Simulation summary

Cs2Rb3CuSb2 in R-3m
functional: r²SCAN+rVV10
in-plane electron effective mass m*ab: 0.26 m_0
electron effective mass along c: 0.20 m_0